Computed values

Calculations on a Br atom (bonded to Hf of the surface) of reacted HBr (split into Br (on Hf) and H (on O)) on bare a-HfO2 (at a coverage of 0.84/nm²) with r2SCAN+rVV10 (remark: one small patch, and a learned potential made the glass; other products may be lower) yield a bond length between adsorbate Br and surface Hf of 2.55 angstrom and a height relative to the topmost heavy atom of the surface before adsorption of 0.7 angstrom.